## fluorinated hexagonal (wurtzite) ZnO(10-10) with a surface F density of 11.9 nm⁻², surface O atom (bonded to 3 Zn; 2.7 Å below the adsorbate-free surface's top heavy atom) beside intact adsorbed SiMe3(NMe2), adsorbate coverage of 0.75 per nm²
r²SCAN+rVV10 results
remark: the surface is metastable, as it has a lower form; a bond of the surface opens
shortest bond length O-Zn: 1.87 Å
longest bond length O-Zn: 1.91 Å